Calculated properties

N<sub>2</sub>Sc<sub>3</sub>Y<sub>3</sub>Zn<sub>2</sub> (R-3m, no. 166) was studied in HSE06, where its electronic DOS in a window of about ±0.4 eV centered on the Fermi energy equals 0.458 states/eV per atom.
Within v2-sregTM, Ir<sub>3</sub>Mn (I4/mmm, no. 139) (parallel spins) is found to have an electronic DOS in a window of about ±0.4 eV centered on the Fermi energy of 0.919 states/eV per atom, a spin polarization ratio near the Fermi energy of 24.26 % and a largest single-site spin moment (m<sub>max</sub>) of 2.609 Bohr magnetons.